1. americium(III) oxybromide (P4/nmm): r2SCAN+rVV10 rms displacement along one axis at 298 K (Am) 0.091 Å, rms displacement along one axis at 298 K (O) 0.097 Å, rms displacement along one axis at 298 K (Br) 0.114 Å
2. BaLa4Cu4FeO13 (P4/m), at 300 K: r2SCAN+U cubic forces at classical thermal displacements percent of harmonic 17, four phonon percent of heat carrying phonons scattering 7, tunnelling percent of conductivity 21
3. normal spinel zinc iron oxide, at T = 300 K: r2SCAN+U frequency below which heat is carried (50%) 59 cm-1, frequency below which heat is carried (90%) 145 cm-1
4. β-PtO2 (Pnnm), holes: r2SCAN + spin-orbit coupling (remark: The undoped crystal's own electrons and holes change the coefficient by 10 μV/K or more up to 10¹⁸ per cm³ at 600 K and up to 10²⁰ at 900 K, and the second set's often at heavier doping and lower temperature too. Those values, of which some even have their sign reversed, hang on the gap, and on giving electrons and holes the same relaxation time. r2SCAN usually makes a gap too narrow. HSE06 gives these bands a gap of 2.04 eV) Seebeck coefficient at 900 K (doping 1e+18 per cm³) -75 μV/K, Seebeck coefficient at 900 K (doping 1e+19 per cm³) 168 μV/K, Seebeck coefficient at 900 K (doping 1e+20 per cm³) 443 μV/K, Seebeck coefficient at 900 K (doping 1e+21 per cm³) 265 μV/K
5. Na2ThF6 (P321): r²SCAN elastic constant (C11) 81.8 GPa, elastic constant (C12) 39.2 GPa, elastic constant (C13) 35.2 GPa, elastic constant (C33) 151 GPa, elastic constant (C44) 31.9 GPa, elastic constant (C14) -3.1 GPa
6. GdTiGe (I4/mmm): r²SCAN mean on site force constant (Gd) 110 N/m, mean on site force constant (Ti) 114 N/m, mean on site force constant (Ge) 118 N/m
7. K₂SrP₄O₁₂ (I4̄): r²SCAN refractive indices for light polarised (across c) 1.538, refractive indices for light polarised (along c) 1.518
8. KFeS2 (C2/c): r²SCAN rms displacement along one axis at 298 K (K) 0.170 Å, rms displacement along one axis at 298 K (Fe) 0.121 Å, rms displacement along one axis at 298 K (S) 0.141 Å